Simulation summary

Q: What does PBEsol give for Co (P63/mmc) (uniaxial tension along [0001] superimposed on a constant hydrostatic pressure of 4 GPa, other stress components relaxed, stress and strain relative to the hydrostatic state) (remark: past the first instability in PBEsol)?
A: The magnetic moment per 2-atom cell at 12.5% tensile strain is 3.31 μ_B, the magnetic moment per 2-atom cell at 15% tensile strain is 3.35 μ_B, the magnetic moment per 2-atom cell at 17.5% tensile strain is 3.38 μ_B, the magnetic moment per 2-atom cell at 20% tensile strain is 3.41 μ_B, the magnetic moment per 2-atom cell at 22.5% tensile strain is 3.43 μ_B and the magnetic moment per 2-atom cell at 25% tensile strain is 3.46 μ_B.